At the SCAN+rVV10 level, a (111)-oriented Fr2NbBr6 surface (space group No. 225) (film 12.4 angstroms in thickness) shows an electronic DOS in a window of about ±0.2 eV centered on the Fermi energy of 1.376 states/eV per atom. At the PBEsol level, a (010)-oriented CaAgGe2 surface (space group No. 11) (film 6.4 angstroms in thickness) shows an electronic DOS in a window of about ±0.2 eV centered on the Fermi energy of 0.344 states/eV per atom. At the PBEsol level, a (11-20)-oriented LaRhCuZn surface (space group No. 160) (film 4.3 angstroms in thickness) (remark: doubtful) shows an electronic DOS in a window of about ±0.2 eV centered on the Fermi energy of 0.601 states/eV per atom. According to HSE06, a (10-10)-oriented La3Rh2PtSn3 surface (space group No. 189) (film 12.9 angstroms in thickness) has an electronic DOS in a window of about ±0.2 eV centered on the Fermi energy of 0.401 states/eV per atom. At the r²SCAN level, a (11-20)-oriented Zr3C2 surface (space group No. 166) (film 9.9 angstroms in thickness) shows an electronic DOS in a window of about ±0.2 eV centered on the Fermi energy of 0.636 states/eV per atom. According to r²SCAN, a (100)-oriented NbW2Mo4 surface (space group No. 107) (film 7.9 angstroms in thickness) has an electronic DOS in a window of about ±0.2 eV centered on the Fermi energy of 1.042 states/eV per atom. At the optPBE-vdW level, a (110)-oriented V8Mo4Cr surface (space group No. 12) (film 7.6 angstroms in thickness) shows an electronic DOS in a window of about ±0.2 eV centered on the Fermi energy of 1.239 states/eV per atom. At the PBEsol level, a (110)-oriented Ta2Nb2CrN5 surface (space group No. 107) (film 8.6 angstroms in thickness) (remark: not the ground state) shows an electronic DOS in a window of about ±0.2 eV centered on the Fermi energy of 0.439 states/eV per atom, a spin polarisation in the vicinity of the Fermi level of -4.08 % and a largest atomic spin magnetic moment of 2.471 μ_B. At the r²SCAN level, a (11-20)-oriented Mn2Fe4Ni surface (space group No. 166) (film 4.8 angstroms in thickness) shows an electronic DOS in a window of about ±0.2 eV centered on the Fermi energy of 0.715 states/eV per atom, a spin polarisation in the vicinity of the Fermi level of -57.82 % and a largest atomic spin magnetic moment of 4.112 μ_B. At the HSE06 level, the (001) surface of TaW4Mo (space group P21/m) (15.5 Å film) shows an electronic DOS in a window of about ±0.2 eV centered on the Fermi energy of 0.367 states/eV per atom. According to HISS, a (0001)-oriented Ag7Cu2 surface (space group No. 148) (film 13.6 angstroms in thickness) has an electronic DOS in a window of about ±0.2 eV centered on the Fermi energy of 0.253 states/eV per atom. At the MS1 level, a (11-20)-oriented LaAuSi surface (space group No. 187) (film 10.8 angstroms in thickness) shows an electronic DOS in a window of about ±0.2 eV centered on the Fermi energy of 0.629 states/eV per atom. At the r²SCAN level, a (11-20)-oriented Hf2ZrN2 surface (space group No. 160) (film 8.0 angstroms in thickness) shows an electronic DOS in a window of about ±0.2 eV centered on the Fermi energy of 0.598 states/eV per atom. According to r²SCAN, a (110)-oriented RuO2 surface (space group No. 12) (film 9.0 angstroms in thickness) has an electronic DOS in a window of about ±0.2 eV centered on the Fermi energy of 0.470 states/eV per atom. According to HSE06, a (010)-oriented TaV5C6 surface (space group No. 12) (film 4.4 angstroms in thickness) has an electronic DOS in a window of about ±0.2 eV centered on the Fermi energy of 0.434 states/eV per atom. At the PBEsol level, a (010)-oriented TiNi5 surface (space group No. 65) (film 10.5 angstroms in thickness) shows an electronic DOS in a window of about ±0.2 eV centered on the Fermi energy of 1.158 states/eV per atom. At the BEEF-vdW level, TiMn2Sb (space group Fm-3m) shows an electronic DOS in a window of about ±0.2 eV centered on the Fermi energy of 0.689 states/eV per atom, an average Fermi velocity of 2.165 10⁵ m/s, a spin polarisation in the vicinity of the Fermi level of -76.69 % and a largest atomic spin magnetic moment of 0.638 μ_B. At the PBEsol level, a (10-10)-oriented Mg3La3Ir2Au surface (space group No. 189) (film 13.1 angstroms in thickness) shows an electronic DOS in a window of about ±0.2 eV centered on the Fermi energy of 0.634 states/eV per atom. At the HSE06 level, a (101)-oriented Nb5Pd4Au surface (space group No. 123) (film 11.1 angstroms in thickness) shows an electronic DOS in a window of about ±0.2 eV centered on the Fermi energy of 0.652 states/eV per atom. According to HSEsol+SOC, a (100) film of CaAu2GaAl (thickness ≈ 8 Å, Mg substituted for the outermost Al) has an electronic DOS in a window of about ±0.2 eV centered on the Fermi energy of 0.449 states/eV per atom. At the r²SCAN level, the (100) surface of Ti2Si (space group I4/mcm) (6.1 Å film) shows an electronic DOS in a window of about ±0.2 eV centered on the Fermi energy of 0.883 states/eV per atom. At the r²SCAN level, a (110)-oriented Ca8Ga2Si surface (space group No. 12) (film 9.9 angstroms in thickness) shows an electronic DOS in a window of about ±0.2 eV centered on the Fermi energy of 0.629 states/eV per atom. According to SCAN+rVV10, HfZrSbAs (space group P-6m2) has an electronic DOS in a window of about ±0.2 eV centered on the Fermi energy of 0.258 states/eV per atom. According to LDA, SrRh2Sn2 (space group No. 129) has an electronic DOS in a window of about ±0.2 eV centered on the Fermi energy of 0.579 states/eV per atom.